DFT results

[r2SCAN+DMFT at 600 K with a fixed double counting] Nd2Co2In (Cmmm) (remark: 4f levels left out): visible light transmittance of a 10 nm metal film (DMFT) = 24 %, energy gap of the paramagnetic phase in the DMFT optical-response calculation = 0.0 eV, DMFT optical spectral weight below 0.5 eV relative to band theory = 103 %, optical absorption coefficient α at λ = 5000 nm (DMFT) = 28.9 per μm, reflectivity at 5000 nm (DMFT) = 85 %, solar-weighted absorptance of a smooth, flat surface from dynamical mean-field theory = 38.2 %
[the bands' velocities (r2SCAN, with PBEsol's spin-orbit correction)] TaGe (P213): Drude plasma energy at the r2SCAN level, with any correction for the spin-orbit interaction = 4.12 eV
[rev-vdW-DF2] Y4P3 (R-3m): ρ = 4.33 g/cm^3, E_hull (compound itself excluded from the hull) = 23 meV/atom, density of states at the Fermi level = 0.28 per eV per atom
[r2SCAN+U] Sc4V2O9 (P-3c1, no. 165): volume per atom = 11.2 A^3/atom
[r2SCANh] BaMg3SiN4 (Cm, no. 8): theoretical band gap E_g = 3.00 eV; vs lab value: BaMg3SiN4 (P-1): band gap 4.0 eV (approximate)
[r²SCAN] Lu3NiGa5 (P-62m): lowest intraband plasma frequency over all polarization directions = 3.01 eV, ω_p (maximum over directions) = 3.12 eV, root-mean-square band velocity at E_F = 5.16 10⁵ m/s, ρλ = 28.3 10⁻¹⁶ Ω m², resistivity–mean free path product along the most favorable axis = 25.3 10⁻¹⁶ Ω m², resistivity–mean free path product along the least favorable axis = 30.2 10⁻¹⁶ Ω m²
[r²SCAN] V6SiC3 (P21/m, no. 11): ρ = 5.68 g/cm^3, E_hull (compound itself excluded from the hull) = 91 meV/atom, E_coh per atom = 6.10 eV/atom, density of states at the Fermi level = 0.54 per eV per atom
[r²SCAN] ZrTa2C3 (P-3m1): compression modulus = 302 GPa